Calculations on BeFe₃Mn₂ (P6₃/mmc, hexagonal) with r²SCAN (remark: the magnetic order is undecided) yield a net magnetic moment μ of 0.00 μ_B/atom. With r²SCAN, we obtain for Hf₉HgPb₂ (P4/mmm, tetragonal) a net magnetic moment μ of 0.00 μ_B/atom. Calculations on Al₂O₄V (Imma, orthorhombic) with r²SCAN yield a net magnetic moment μ of 0.00 μ_B/atom. Calculations on LaAl12O19 (P63/mmc) with r²SCAN yield a net magnetic moment μ of 0.02 μ_B/atom.